DFT results

## Hf2VS4Te2, sheet
GGA-PBEsol results
vacuum work function: 5.28 eV

## Y2SiGe2 (space group C2/m)
RPA@r²SCAN results
mixing energy relative to Y2Ge3 and Y2Si3 in the Immm structure: 15.95 meV atom⁻¹

## ScRuGa (space group P-62m), neutral Ru-on-Ga antisite (next to 3 Ru and 6 Sc), 27-atom cell, from the pure elements
rMS-RPBEl results
remark: doubtful: it includes the strain energy of another functional's geometry
ΔEf: 1.72 eV

## orthorhombic SiAs2 (space group Pbam), sheet, 1 layer
evGW0@r²SCAN results
computed direct band gap: 2.750 eV

## HfTiSe4 (space group P2/m), vanadium at the Ti position, on 1 of 4 sublattice sites
rVV10 results
N(E) within ~0.4 eV of EF: 0.334 states/eV per atom
spin polarisation in the vicinity of the Fermi level: 42.05 %
total magnetic moment per cell: 1.374 μ_B
maximum atom-resolved spin moment: 1.368 μ_B

## AuAsS4 (space group P-1), neutral Au vacancy (site 1 of 2), supercell of 36 atoms
HSE06+D3(BJ) results
computed electronic gap between occupied and empty levels: 1.318 eV
total magnetic moment per cell: 1 μ_B
maximum atom-resolved spin moment: 0.267 μ_B

## AuCuIn (space group I4mm), (110) surface, 9.6 Å film
HSE results
remark: doubtful
N(E) within ~0.2 eV of EF: 0.250 states/eV per atom

## RuSn (space group Pm-3m), (110) facet, 13.6 Å slab
HSE results
remark: doubtful: the k-mesh, or the interpolation on it, may be too coarse
vacuum work function: 4.78 eV

## YBiO2I2, Te at the I position (next to 1 Bi, 4 I, 4 O and 4 Y) in a sheet, on 1 of 8 sublattice sites
r²SCAN results
remark: doubtful
total magnetic moment per cell: 0.333 μ_B
maximum atom-resolved spin moment: 0.208 μ_B

## β-magnesium silicide, W at the Mg position, on 1 of 32 sublattice sites
GGA-PBEsol results
remark: doubtful
total magnetic moment per cell: 0.224 μ_B
maximum atom-resolved spin moment: 0.075 μ_B

## Rb2K2HClBr2 (space group P2/m)
HSE results
computed band gap: 4.59 eV

## ZrV3C4 (space group R-3m), neutral C vacancy (next to 3 V and 3 Zr), supercell of 32 atoms
OFR2 results
N(E) within ~0.4 eV of EF: 0.507 states/eV per atom